- CuTiSc (space group P4/nmm, No. 129): DFT-PBEsol elastic stiffness constant C$_{33}$ 140.2 GPa, elastic stiffness constant C$_{44}$ 55.61 GPa, directionally averaged bare plasma frequency 3.797 eV, ω$_p$ (basal plane) 4.252 eV, ħω_p,c 2.663 eV, ρ$_{0λ}$ averaged over transport directions 9.778 10⁻¹⁶ Ω m²
- FeV$_2$NbTi$_2$ (space group C2/m, No. 12), under biaxial strain of -1.5% in the (100) plane: DFT-r2SCAN calculated E$_{gap}$ 0.00 eV
- AlGa$_2$B$_2$Sb$_5$ (space group R3m, No. 160): PET-OMAD-S (machine-learned potential) V/N 24.1 A^3/atom
- SnAuAg$_4$ (space group C2, No. 5): rev-vdW-DF2 V/N 18.2 A^3/atom
- BaNiO3 (space group P63mc), ε_[11-20] = -3%, uniaxial: DFT-PBEsol (remark: without LO-TO splitting) maximum zone-center phonon frequency (no LO-TO splitting) 644 cm⁻¹
- Cs2BaSrF6 (space group Fm-3m): AM05 (remark: doubtful: it includes the strain energy of another functional's geometry) enthalpy of formation -3.32 eV/atom
- CdPd5As (space group P4/mmm): DFT-HSE06 enthalpy of formation -0.57 eV/atom
- AgNi$_2$Ta (space group P4/mmm, No. 123): r2SCAN+rVV10 near-Fermi-level density of states (DOS, window half-width ≈ 0.2 eV) 0.886 states/eV per atom, Fermi-surface average of v$_F$ 2.777 10⁵ m/s
- SrN3I (space group P21/m): PET-MAD-S 1.6+D3(BJ) (machine-learned potential) incompressibility 35 GPa
- RhTi$_2$ (space group I4/mmm, No. 139): PET-OMAD-S (machine-learned potential) (remark: without LO-TO splitting) maximum zone-center phonon frequency (no LO-TO splitting) 332 cm⁻¹
- Fe$_2$BaPAs (space group I4mm, No. 107), uniaxial strain ε = +0.75% along [100]: DFT-r2SCAN unit-cell parameter c 12.53 Å, mass density 6.323 g/cm³, ⟨d$_{NN}$⟩ 2.442 Å, min. As–1NN distance 2.299 Å, longest As bond length in the first coordination shell 2.306 Å, mean lateral strain ε$_{lat}$ -0.231 %
- AlCdAgS$_3$ (space group Cm, No. 8): SevenNet-0 (machine-learned potential) incompressibility 55 GPa